At the r2SCAN level, Zr₃Ni₄Ge₄ (zirconium nickel germanide) (Immm, No. 71) shows a formation energy from the elements of -0.76 eV atom⁻¹. According to r2SCAN, NaBa₄B₃N₆ (Im3̄m, No. 229) has an average electron effective mass of 0.55 m₀. At the r2SCAN level, ordered Sr₀.₅Ca₀.₅Si (Amm2, No. 38) shows an average interband ε₂ between 800 and 2500 nm of 8.4. At the r2SCAN level, intermetallic YScCu₂Ga₂ (P3̄m1, No. 164) shows a per-atom electron population of the occupied Y(4d) states of 2.0, an Y 4d-band center vs. EF (occupied states) of -2.22 eV, a per-atom electron population of the occupied Sc(3d) states of 1.9, a Sc 3d-band center vs. EF (occupied states) of -2.09 eV, a per-atom electron population of the occupied Cu(3d) states of 9.6 and a Cu 3d-band center vs. EF (occupied states) of -3.33 eV. According to r2SCAN+U, CsEuMnO3 (Cmcm) has a formation energy from the elements of -2.31 eV atom⁻¹. According to r2SCAN, intermetallic Ca₄MgAl₃ (Pbcm, No. 57) has a bulk modulus B of 37 GPa. According to r2SCAN+rVV10, C14H20CuN4O12Zn (P-1) has a V/N of 8.9 A^3/atom. According to r2SCAN, Ta5B2P (I4/mcm) (remark: metallic, and in good metals electrons carry most of the heat) has a B/G of 1.45, a longitudinal wave velocity of 5.93 km s⁻¹, a speed of sound (transverse waves) of 3.56 km s⁻¹, a vm of 3.94 km s⁻¹, a θ_Debye of 490 K and a κL,min of 1.3 W m⁻¹ K⁻¹.